Simulation summary

We ran HSE06 on SrCdO2 (P4/mmm) and found that its E_f is -1.86 eV/atom.

We ran SevenNet-l3i5+D3(BJ) (machine-learned potential) on BiSbAlS4I (Cm) and found that its E_f is -0.72 eV/atom.

When BaCaPt2N2 (P-4m2) is calculated with r2SCAN, the E_f is -0.82 eV/atom.

When Cu2ZnPbS2Se2 (Fmm2) is calculated with HSE06, the E_f is -0.44 eV/atom.

When BaBiSbO6 (P312) is calculated with PBEsol, the E_f is -1.74 eV/atom.

We ran mBEEF on Mn2Al (I4/mcm) (remark: not the ground state; doubtful) and found that its E_f is 0.50 eV/atom.

We ran MACE-MPA-0 (machine-learned potential) on Zn6HfO8 (Fm-3m) and found that its E_f is -1.79 eV/atom.

We ran r2SCAN on Be2Zn5S5Te2 (R3m) and found that its E_f is -0.79 eV/atom.

We ran optB86b-vdW on Ti2Te (P63/mmc) (remark: doubtful: it includes the strain energy of another functional's geometry) and found that its E_f is -0.30 eV/atom.

When Mg3GeO (Pm-3m) is calculated with SOGGA, the E_f is -1.11 eV/atom.

When Lu3SnC (Pm-3m) is calculated with PBEsol, the E_f is -0.71 eV/atom.

We ran r2SCAN on TiPdPtAu (I-4m2) and found that its E_f is -0.68 eV/atom.

We ran r2SCAN on NbTiSi (I4/mmm) and found that its E_f is -0.66 eV/atom.

We ran optPBE-vdW on Cd2MnI2Cl4 (C2/m) and found that its E_f is -1.13 eV/atom.

We ran LAK on Mg4TaPN6 (Cm) (remark: doubtful: it includes the strain energy of another functional's geometry) and found that its E_f is -1.20 eV/atom.

When BaCa2PAs (P4mm) is calculated with PBEsol, the E_f is -1.01 eV/atom.

When CrRh3 (Pm-3m) is calculated with SevenNet-l3i5 (machine-learned potential), the E_f is -0.15 eV/atom.

We ran BEEF-vdW on Ca3Ag2Ga (Cmmm) and found that its E_f is -0.38 eV/atom.

We ran AM05 on PbCdSSe (P63mc) and found that its E_f is -0.42 eV/atom.

When ZnAgCl3 (P-31m) is calculated with SevenNet-0 (machine-learned potential), the E_f is -0.90 eV/atom.

When GePtO4 (Cmmm) is calculated with PBEsol, the E_f is -1.13 eV/atom.

When W2SeSTe2 (P1) is calculated with HSE06+D3(BJ), the E_f is -0.44 eV/atom.

We ran PBEsol on ZnTiN2 (zinc titanium nitride) (P3m1) and found that its E_f is -0.95 eV/atom.

When LaZn3Ga (I4mm) is calculated with PET-OMat-S (machine-learned potential), the E_f is -0.44 eV/atom.

We ran PBEsol on SrAg2Se2 (P-3m1) and found that its E_f is -0.86 eV/atom.

We ran r2SCAN+D4 on KAgF2 (P63/mmc) and found that its E_f is -2.01 eV/atom.

We ran SevenNet-0 (machine-learned potential) on NiAuIn (Imma) (remark: doubtful: it relaxed to a cell whose proportions differ from the given one's by over 8%) and found that its E_f is -0.13 eV/atom.

We ran PBEsol on ScHfAl4 (F-43m) and found that its E_f is -0.47 eV/atom.

We ran r2SCAN on GaBNP (Pmc21) and found that its E_f is -0.37 eV/atom.

We ran MACE-MPA-0 (machine-learned potential) on Ga2BiSbSe8 (Cmmm) and found that its E_f is -0.07 eV/atom.

When KCaBr3 (potassium calcium bromide) (Cmcm) is calculated with vdW-DF-C09, the E_f is -2.39 eV/atom.

When InAl3N2As2 (P3m1) is calculated with PBEsol, the E_f is -0.37 eV/atom.